Simulation summary

MnRh36Sn23 in #146 / r2SCAN / density: 10.15 g/cm³ / energy above competing phases: 94 meV/atom / cohesive energy: 4.90 eV/atom / states at Fermi level: 0.34 per eV per atom
Ag3SiTe4 in #121 / r2SCAN / density: 5.86 g/cm³ / energy above competing phases: 17 meV/atom / cohesive energy: 2.88 eV/atom / states at Fermi level: 0.79 per eV per atom
Pb7BeSn8Te16 in #8 / HSEsol / density: 7.16 g/cm³ / energy above competing phases: 38 meV/atom
CaMg2N2 in #164 / r2SCAN / density: 2.96 g/cm³ / energy above competing phases: -48 meV/atom / cohesive energy: 4.00 eV/atom
CaTi2SnO6 in #38 / r2SCAN / density: 4.54 g/cm³ / energy above competing phases: 39 meV/atom / cohesive energy: 6.14 eV/atom
CuGa2AsTe2 in #119 / r2SCAN / density: 5.74 g/cm³ / energy above competing phases: 17 meV/atom / cohesive energy: 3.19 eV/atom
Th2MgGa2 in P4/mbm / r2SCAN / density: 8.29 g/cm³ / energy above competing phases: -36 meV/atom / cohesive energy: 4.38 eV/atom / states at Fermi level: 0.47 per eV per atom
HgBiAs in #31 / r2SCAN+rVV10 / density: 9.92 g/cm³ / energy above competing phases: 26 meV/atom / cohesive energy: 2.12 eV/atom / states at Fermi level: 0.10 per eV per atom
Hg2Mo2TeO9 in #14 / r2SCAN+rVV10 / density: 7.01 g/cm³ / energy above competing phases: 4 meV/atom / cohesive energy: 4.52 eV/atom
W17O47 in #10 / r2SCAN / density: 7.49 g/cm³ / energy above competing phases: -2 meV/atom / cohesive energy: 6.51 eV/atom / states at Fermi level: 0.17 per eV per atom
Na2UGeO6 in P42/m / r2SCAN+rVV10 / density: 5.46 g/cm³ / energy above competing phases: -8 meV/atom / cohesive energy: 5.50 eV/atom
Ag2Al2SeS3 in #5 / r2SCAN+rVV10 / density: 4.25 g/cm³ / energy above competing phases: 3 meV/atom / cohesive energy: 4.07 eV/atom
L1₂-ordered Pt3Ag / r2SCAN+rVV10 / density: 18.67 g/cm³ / cohesive energy: 5.38 eV/atom / states at Fermi level: 0.79 per eV per atom
Ca3Ga2Ge4O14 in #5 / r2SCAN / density: 4.56 g/cm³ / energy above competing phases: 32 meV/atom / cohesive energy: 5.24 eV/atom
Ti3AgN in #221 / r2SCAN / density: 6.24 g/cm³ / energy above competing phases: 30 meV/atom / cohesive energy: 5.21 eV/atom / states at Fermi level: 0.49 per eV per atom
MnPd3O6 in #65 / r2SCAN+U / density: 6.99 g/cm³ / energy above competing phases: 13 meV/atom